PBEsol+D3 run on Ba2SiF8 [C2/m] (remark: doubtful) finished: harmonic average of the effective mass of holes over crystal directions = 2.485 mₑ
LDA (VWN) run on LiTl2AlCl6 [Fm-3m] (remark: doubtful) finished: harmonic average of the effective mass of holes over crystal directions = 1.461 mₑ
r2SCAN run on La4Te2Se2H3F [Cm] (remark: doubtful) finished: harmonic average of the effective mass of holes over crystal directions = 1.086 mₑ
PBEsol run on K2TeSe3 [Cc] (remark: doubtful) finished: harmonic average of the effective mass of holes over crystal directions = 1.616 mₑ
r2SCAN+D4 run on CsRb2KI4 [Cmmm] finished: harmonic average of the effective mass of holes over crystal directions = 1.200 mₑ, Γ-point frequency of the computational cell's topmost phonon branch = 107.4 1/cm, Rb3KI4–Cs3KI4 mixing energy (Cmmm endmembers as reference) = -1.420 meV/atom
AM05 run on SrCaNI [R-3m] (remark: doubtful) finished: harmonic average of the effective mass of holes over crystal directions = 3.300 mₑ
HSE06+D3(BJ) run on Sb3AsS2Se4 [Cm] finished: harmonic average of the effective mass of holes over crystal directions = 0.331 mₑ
r2SCAN+SOC run on Na2AcBiSe4 [P2/m] finished: harmonic average of the effective mass of holes over crystal directions = 0.515 mₑ
LDA run on Pb2CdO2ICl [Cm] finished: harmonic average of the effective mass of holes over crystal directions = 1.258 mₑ, Voigt–Reuss–Hill shear modulus = 14.12 GPa, Young's modulus (Voigt–Reuss–Hill average) = 36.59 GPa, Γ-point frequency of the computational cell's topmost phonon branch = 457.4 1/cm, Pb2CdO2Cl2–Pb2CdO2I2 mixing energy (C2/m endmembers as reference) = 13.19 meV/atom, ν_VRH = 0.296
LMBJ run on SrCa3S4 [P4/mmm] finished: harmonic average of the effective mass of holes over crystal directions = 0.661 mₑ
r2SCAN run on Rb2Pt [Fm-3m] (remark: doubtful) finished: harmonic average of the effective mass of holes over crystal directions = 6.340 mₑ
r2SCAN run on AlGa3O4 [C2] (remark: doubtful) finished: harmonic average of the effective mass of holes over crystal directions = 0.739 mₑ
TM run on CdIn2SiO6 [R-3] finished: harmonic average of the effective mass of holes over crystal directions = 1.641 mₑ
r2SCAN run on LuCuSnS3 [P2_1/m] finished: harmonic average of the effective mass of holes over crystal directions = 0.729 mₑ
r2SCAN run on Cd2Zn2SeTe3 [P3m1] finished: harmonic average of the effective mass of holes over crystal directions = 0.249 mₑ
r2SCAN+rVV10 run on CaY2SnO6 [R3] (remark: doubtful) finished: harmonic average of the effective mass of holes over crystal directions = 2.340 mₑ